First-principles data

Within r2SCAN with HSE06 band edges, a Sn dopant on an Y site in C-type yttrium oxide (8a position with (x, y, z) = (0, 0, 0)) is found to have an E(+/−) - E_VBM of 4.01 eV, an E_CBM - E(+/−) of 1.64 eV, an E_CBM - E(−/2−) of 0.31 eV, an E(2−/3−) - E_VBM of 5.46 eV and an E_CBM - E(2−/3−) of 0.19 eV. Within r²SCAN, the (001) facet of DyRh2Ge2 (dysprosium rhodium germanide) (I4/mmm, #139) (top layer half a plane of Dy, then Ge) is found to have a work function φ of 2.72 eV. The (100) facet of CoCr2Se4 (cobalt chromium selenide) (C2/m, #12) (top layer half a plane of Co, then Se) was studied in r²SCAN, where its surface energy equals 0.53 J/m2. The (100) surface of GaTaF6 (Fm-3m) (ending in F over GaTaF4, from the bulk band edges) was studied in r²SCAN, where its electron affinity (EA) equals 3.30 eV. Within r2SCAN+rVV10, a random alloy of Pb0.857Cd0.143Se (Fm-3m) is found to have an energy of mixing of 9.4 meV/atom, a regular-solution interaction parameter of 0.153 eV per shared site, a ρ of 8.08 g/cc and a (V − V_Vegard)/V_Vegard of 0.2 %. B vacancy in Ca3(BO3)2 (R-3c) was studied in HSE06, where its E(2+/+) - E_VBM equals 0.76 eV, its E_CBM - E(2+/+) equals 6.00 eV, its E(+/−) - E_VBM equals 2.49 eV, its E_CBM - E(+/−) equals 4.26 eV, its E(−/3−) - E_VBM equals 3.20 eV and its E_CBM - E(−/3−) equals 3.56 eV. Within r2SCAN with HSE06 band edges, a Li dopant on a Sr site in Sr3B6O11F2 (P2_1, #4) (2a position (0.02, 0, 0.24), optimal growth conditions for forming this defect) (remark: further charges may be stable) is found to have a defect formation energy at mid-gap of 0.29 eV. Within r2SCAN with HSE06 band edges, a missing Zr atom in Hf7ZrO16 (hafnium zirconium oxide) (P1, #1) (at the chemical potential limit most favorable to the defect) is found to have an E_form at the VBM (q = -4) of 13.40 eV. The (101) facet of CaNi2P2 (calcium nickel phosphide) (I4/mmm, #139) (top layer half a plane of Ca, then Ni) was studied in r²SCAN, where its mean in-plane tensile surface stress equals 0.9 N/m. Within DD-RSH-CAM, a missing C atom in LiB13C2 (Imma, #74) is found to have an E(−/2−) - E_VBM of 1.98 eV and an E_CBM - E(−/2−) of 1.64 eV. The (10-2) facet of BiScSe3 (bismuth scandium selenide) (P2_1/m, #11) (top layer Se, then BiSe, Sc and Se) was studied in r2SCAN+rVV10, where its mean in-plane tensile surface stress equals 0.5 N/m. Within r2SCAN+U, the (100) surface of CrAsO4 (Imma) (ending in O (out of 3 O) over CrAsO2, from the bulk band edges) is found to have an ionization energy of 8.45 eV. A missing Ge atom in Cd2GeSiAs4 (I-4, #82) was studied in r2SCAN+rVV10 with HSE06 band edges (remark: further charges may be stable), where its full width at half maximum of the emission band at 300 K for hole capture at charge -3 equals 0.18 eV. A pair made of a Ca dopant on a Hf site and a Mg dopant on a Hf site in m-hafnium oxide was studied in r²SCAN (remark: the host may rearrange around Ca_Hf–Mg_Hf(-2); Ca_Hf–Mg_Hf(-4) may not be converged), where its E(2−/4−) - E_VBM equals 1.20 eV. Within HSE06, the (10-10) hexagonal potassium hexafluorogermanate surface (P6_3mc, #186) (top layer half a plane of K, then F, from the bulk band edges) is found to have an electron affinity (EA) of 0.39 eV. Within r2SCAN with HSE06 band edges, interstitial Ca in CaGeO3 wollastonite (P-1) (remark: further charges may be stable) is found to have an E(2+/0) - E_VBM of 3.73 eV and an E_CBM - E(2+/0) of 1.69 eV.